Q: What does r²SCAN give for MnRhGe4 (space group I4/mcm)?
A: The largest atomic moment is 3.72 μB, the magnetisation is 0.00 T, the size of the spin polarisation at Fermi level is 0.00 % and the lead of parallel spins over the best other order is -147 meV per magnetic atom.